Calculated properties

Compound	System	Method	Remark	Result
H-covered Ru(0001) (1 ML, fcc sites)	reaction MoCl5 → MoCl4* + Cl*, 1.01 nm² slab cell, gas phase at 10 Pa	transition-state theory on r²SCAN+rVV10	this method missed its lab check on sticking probabilities; another reaction may be faster; crowded by its periodic images; the adsorbed molecule is an ion; the product can fall back, so it assumes a further step that takes 1 s	log10 of the net rate per site in s⁻¹ at 150 °C, ignoring competing reactions -0.3; log10 of the net rate per site in s⁻¹ at 250 °C, ignoring competing reactions -2.7; log10 of the net rate per site in s⁻¹ at 350 °C, ignoring competing reactions -4.3; log10 of the net rate per site in s⁻¹ at 450 °C, ignoring competing reactions -5.5
amorphous SiO2 with 4.1 OH per nm²	reaction [C4H12NSi]* + Ru(chd)(CO)3 → [C4H12NSi]Ru(chd)(CO)2* + CO (Ru(chd)(CO)3 = tricarbonyl(1,3-cyclohexadiene)ruthenium) at a full inhibitor layer of bis(dimethylamino)dimethylsilane (bound by SiMe2(NMe2)2 + H* → SiC4H12N* + C2H7N; 2.1 per nm²), 1.45 nm² cell, gas at 10 Pa	transition-state theory on rev-vdW-DF2//r²SCAN+rVV10	not checked against measurements; an unconfirmed saddle; one patch of a glass that a learned potential made; the separated products may be too high; the slab has a lower form; with estimated vibrations	log10 of the net rate per site in s⁻¹ at 150 °C, ignoring competing reactions -16.1; log10 of the net rate per site in s⁻¹ at 250 °C, ignoring competing reactions -13.1; log10 of the net rate per site in s⁻¹ at 350 °C, ignoring competing reactions -11.0
a-Si<sub>3</sub>N<sub>4</sub> slab terminated by NH<sub>2</sub> (4.3 nm⁻²) and NH (4.3 nm⁻²)	reaction [C2H2N3]* + MoO2Cl2 → Cl* + [C2H2N3]MoO2Cl at a full inhibitor layer of 1,2,4-triazole (bound by triazole + NH2* → C2H2N3* + NH3; 3.4 per nm²), less one molecule per cell,, 1.16 nm² slab cell, gas phase at 10 Pa	transition-state theory on r²SCAN+rVV10	not checked against measurements; its edge-sharing tetrahedra may be unusually reactive; one patch of a glass that a learned potential made; the slab has a lower form; with estimated vibrations	log10 of the net rate per site in s⁻¹ at 250 °C, ignoring competing reactions -14.8; log10 of the net rate per site in s⁻¹ at 400 °C, ignoring competing reactions -11.4; log10 of the net rate per site in s⁻¹ at 550 °C, ignoring competing reactions -9.5
amorphous HfO<sub>2</sub> with 6.7 OH/nm²	reaction [C6H13S]* + HfCl4 → Cl* + [C6H13S]HfCl3 at a full inhibitor layer of hexanethiol (bound by HexSH + OH* → C6H13S* + H2O; 4.2 per nm²), less one molecule per cell,, 1.19 nm² slab cell, gas phase at 10 Pa	transition-state theory on HSE06-D3(BJ)//r²SCAN+rVV10	not checked against measurements; a lower path may exist; from a constrained structure, not a true saddle; in the adsorbed product the ligand only bridges to the surface; one patch of a glass that a learned potential made; the products lie above the transition state; the separated products may be too high; the top may be a constrained point on the way into the layer; with estimated vibrations	log10 of the net rate per site in s⁻¹ at 150 °C, ignoring competing reactions -8.0; log10 of the net rate per site in s⁻¹ at 250 °C, ignoring competing reactions -2.8; log10 of the net rate per site in s⁻¹ at 350 °C, ignoring competing reactions 0.7
amorphous Al<sub>2</sub>O<sub>3</sub> with 7.2 OH/nm²	reaction C3H9OSi* + H* → C3H10OSi at a full inhibitor layer of (dimethylamino)trimethylsilane (bound by SiMe3(NMe2) + H* → SiC3H9* + C2H7N; 2.7 per nm²), supercell area of 1.11 nm²	transition-state theory on r²SCAN+rVV10	this method missed its lab check on layers' densities and losses; one patch of a glass that a learned potential made; the slab has a lower form	log10 of the net rate per site in s⁻¹ at 150 °C, ignoring competing reactions 0.8; log10 of the net rate per site in s⁻¹ at 250 °C, ignoring competing reactions 4.3; log10 of the net rate per site in s⁻¹ at 350 °C, ignoring competing reactions 6.6; log10 of the net rate per site in s⁻¹ at 450 °C, ignoring competing reactions 8.3
bare W(110)	reaction [C4H10O3P]H* + MoO2Cl2 → [C4H10O3P]MoOCl2(OH)* at a full inhibitor layer of butylphosphonic acid (bound by BuPO3H2 → PC4H10O3* + ½ H2; 5.4 per nm²), 1.48 nm² cell, gas at 10 Pa	transition-state theory on rev-vdW-DF2//r²SCAN+rVV10	not checked against measurements; the adsorbed precursor is ionized, so this holds only at about one per cell; the product can fall back, so it assumes a further step that takes 1 s; with estimated vibrations	log10 of the net rate per site in s⁻¹ at 250 °C, ignoring competing reactions -13.2; log10 of the net rate per site in s⁻¹ at 400 °C, ignoring competing reactions -13.5; log10 of the net rate per site in s⁻¹ at 550 °C, ignoring competing reactions -13.5
bare TiN(100)	reaction benzaldehyde → C7H5O* + H* (by C-H scission, on the surface's metal atoms), 1.16 nm² cell, gas at 10 Pa	transition-state theory on optB88-vdW//r²SCAN+rVV10	r2SCAN+rVV10 missed its lab check on sticking probabilities; assumes that the H is carried off; the product is barely a minimum	log10 of the net rate per site in s⁻¹ at 150 °C, ignoring competing reactions -7.1; log10 of the net rate per site in s⁻¹ at 250 °C, ignoring competing reactions -3.2; log10 of the net rate per site in s⁻¹ at 350 °C, ignoring competing reactions -0.5; log10 of the net rate per site in s⁻¹ at 450 °C, ignoring competing reactions 0.7
bare Mo(110)	reaction MoO2Cl2 → MoOCl2* + O* at a full inhibitor layer of trichloro(propyl)silane (bound by Si(nPr)Cl3 → SiC3H7* + 3 Cl*; 2.0 per nm²), 1.54 nm² cell, gas at 10 Pa	transition-state theory on optB88-vdW//r²SCAN+rVV10	not checked against measurements; its electronic state is in doubt; the inhibitors move aside, over an unknown barrier; the product can fall back, so it assumes a further step that takes 1 s; with estimated vibrations	log10 of the net rate per site in s⁻¹ at 250 °C, ignoring competing reactions -1.7; log10 of the net rate per site in s⁻¹ at 400 °C, ignoring competing reactions -4.5; log10 of the net rate per site in s⁻¹ at 550 °C, ignoring competing reactions -6.3
amorphous Ta<sub>2</sub>O<sub>5</sub> with 4.7 OH/nm²	reaction O-H* + Ru(tmm)(CO)3 → O-Ru(CO)3(tmm·H)* (Ru(tmm)(CO)3 = tricarbonyl(trimethylenemethane)ruthenium) at a full inhibitor layer of butanethiol (bound by BuSH + OH* → C4H9S* + H2O; 3.1 per nm²), less one molecule per cell,, 1.27 nm² slab cell, gas phase at 10 Pa	transition-state theory on optB88-vdW//r²SCAN+rVV10	not checked against measurements; an unconfirmed saddle; one patch of a glass that a learned potential made; the product can fall back, so it assumes a further step that takes 1 s; the slab has a lower form; with estimated vibrations	log10 of the net rate per site in s⁻¹ at 150 °C, ignoring competing reactions -1.5; log10 of the net rate per site in s⁻¹ at 250 °C, ignoring competing reactions -3.6; log10 of the net rate per site in s⁻¹ at 350 °C, ignoring competing reactions -5.3
pristine Cu(111)	reaction BuSH → SBu* + H* (by S-H scission; BuSH = butanethiol), 0.88 nm² slab cell, gas phase at 10 Pa	transition-state theory on optB88-vdW//r²SCAN+rVV10	r2SCAN+rVV10 missed its lab check on sticking probabilities; assumes that the H is carried off	log10 of the net rate per site in s⁻¹ at 150 °C, ignoring competing reactions 4.4; log10 of the net rate per site in s⁻¹ at 250 °C, ignoring competing reactions 4.2; log10 of the net rate per site in s⁻¹ at 350 °C, ignoring competing reactions 3.8; log10 of the net rate per site in s⁻¹ at 450 °C, ignoring competing reactions 3.4